Calculated properties

| compound | space group | case | method | volume [Å3/atom] |
|---|---|---|---|---|
| Al₂Ag₂S₃Te | C2, monoclinic | -0.8% uniaxial strain along [001] | MS-PBEl | 24 |